First-principles data

formula & symmetry & case & functional & remark & maximum zone-center phonon frequency (no LO-TO splitting) [cm⁻¹] \\
\hline
Ba$_2$MgIn$_3$ & Cm, #8 & ε$_{biax}$ = +1.5% in the (001) plane, all other strains zero & DFT (PBEsol) & without LO-TO splitting & 207 \\
ZrPtAg2 & Cmcm & - & MACE-MPA-0 (machine-learned potential) & without LO-TO splitting & 174 \\
Y4ZrScZn6 & C2/m & - & DFT (PBEsol) & without LO-TO splitting & 191 \\
tantalum monoboride & Cmcm, #63 & ε_[001] = -0.75%, uniaxial & DFT (PBEsol) & without LO-TO splitting & 638 \\
Sc$_2$TeS & R$\bar{3}$m, #166 & - & HSE06 hybrid DFT & without LO-TO splitting & 345 \\
2H-CrS2 & P63/mmc & +1.8% shear strain between [11-20] and [0001] & HSE06+D3 & without LO-TO splitting & 555 \\
AgCuZnSiSe$_4$ & I$\bar{4}$, #82 & -0.5% (100) biaxial strain & DFT (PBEsol) & without LO-TO splitting & 392 \\
ZrAgAu$_4$ & F$\bar{4}$3m, #216 & in the ZrAgCu$_4$ lattice & HSE06 hybrid DFT & without LO-TO splitting & 420 \\